Calculated properties

Calculations on aqueous [Fe(CN)2(H2O)4]⁺ (octahedral, doublet, ligand bound by 2 C; ligand, in any protonation state: cyanide) with B3LYP-D4/C-PCM with 12 explicit outer waters yield an average Fe–C(ligand) bond length of 1.928 Å, a ⟨r(Fe–OH2)⟩ of 1.954 Å, a number of solute–outer water hydrogen bonds with the solute as donor of 8 and a number of H-bonds accepted by the solute from the outer waters of 2.